Computed values

Calculations on Mg on Ga's site in Cu3Ga3Te4Se2 (space group C2) (site 4c at 0.04 0.5 0.79) with DFT-HSE06 yield a (-1/0) CTL above the VBM of 0.03 eV and a (-1/0) CTL below the CBM of 1.28 eV.
Calculations on a neutral Cl vacancy defect (VCl) in NaCl (rock-salt, q=0, unpaired electrons: 1) with DFT-HSE06 (remark: this method missed its lab check) yield an E_f relative to half a free Cl2 molecule of 4.67 eV.
With DFT-r2SCAN, we obtain for the (0001) facet of Sr3Mg2Cu2As4 (space group P-3m1) (Mg-terminated, with As beneath) a specific surface energy of 0.7 J/m2.
Calculations on substitutional F on the O site (FO) in KC3O4N3 (space group C2/m) (8j, frac. coords. 0.19 0.25 0.69) with DFT-HSE06 yield a (0/+1) CTL above the VBM of 0.51 eV, a (0/+1) CTL below the CBM of 1.09 eV, a (-1/0) CTL above the VBM of 1.48 eV and a (-1/0) CTL below the CBM of 0.12 eV.
Calculations on Al on Ga's site next to Mn on Ga's site in wurtzite GaN (space group P63mc) with DFT-HSE06 (remark: shallow levels aren't counted) yield a most positive stable net charge of 2 e and a lower limit of the stable charge-state range of -1 e.
With r2SCAN with HSE06 band edges, we obtain for the Tm self-interstitial (Tm_i) in TmAgSe2 (space group P2_12_12_1) (remark: From another starting structure this defect rearranged the whole cell, so a lower form exists, its energies are upper limits, and its levels may be wrong; 4f levels left out) a (+2/+3) CTL above the VBM of 1.51 eV, a (+2/+3) CTL below the CBM of 0.55 eV, a (+1/+2) CTL above the VBM of 1.65 eV, a (+1/+2) CTL below the CBM of 0.41 eV, a (0/+1) CTL above the VBM of 1.89 eV and a (0/+1) CTL below the CBM of 0.16 eV.
Calculations on substitutional F on the O site (FO) in NaPO3NH3 (space group P6_3) with DFT-HSE06 yield a (-1/+1) CTL above the VBM of 4.72 eV and a (-1/+1) CTL below the CBM of 2.35 eV.
Calculations on C on O's site in Na2HgO2 (space group I4/mmm) (in the growth that favours it most) with r2SCAN with HSE06 band edges yield a formation energy with the Fermi level at midgap of 6.28 eV.
Calculations on substitutional F on the S site (FS) in La2Cu2O2TeS (space group P4mm) (at the defect's most favorable μ limit) with r2SCAN with HSE06 band edges yield a formation energy with the Fermi level at midgap of 2.04 eV.
Calculations on the (001) facet of YVOSe2 (space group C2/m) (terminated by a half layer of V, with Se beneath) with DFT-r2SCAN yield an E_vac − EF of 5.4 eV.
Calculations on substitutional Li on the Mg site (LiMg) in tilasite (CaMg(AsO4)F) with r2SCAN with HSE06 band edges yield a number of unpaired electrons (q = +2) of 1, a number of unpaired electrons (q = +1) of 0.00, a number of unpaired electrons (q = 0) of 1 and a number of unpaired electrons (q = -1) of 0.00.
Calculations on the (0001) surface of LiRhF6 (space group R-3) (ending in half a plane of Li over 3 F) with DFT-r2SCAN yield a specific surface energy of 0.2 J/m2.
With r2SCAN+rVV10, we obtain for TaNiTe2 (space group P2_1/c) an energy cost of exfoliation per unit area (ΔE_exf) of 24.1 meV Å⁻², an exfoliation energy of 74 meV atom⁻¹, a Fermi-level DOS of the isolated layer of 0.53 per eV per atom, a work function of the layer of 4.41 eV and a layer thickness d (between outermost atomic centres) of 4.63 Å.
Calculations on the (110) facet of MAB phase Mn2AlB2 (Mn-terminated, with B beneath) with DFT-r2SCAN yield a specific surface energy of 2.6 J/m2.
With r2SCAN+rVV10 with HSE06 band edges, we obtain for substitutional Mg on the In site (MgIn) in InGa2Sb3 (space group Cc) (at the defect's most favorable μ limit) a formation energy (charge 0, Fermi level at VBM) of 0.59 eV and a formation energy (charge -1, Fermi level at VBM) of 0.61 eV.
With r2SCAN with HSE06 band edges, we obtain for Sr on Ag's site in Ag4HgGe2S7 (space group Cc) (site 4a at 0 0.11 0) a (0/+1) CTL above the VBM of 1.61 eV and a (0/+1) CTL below the CBM of 0.01 eV.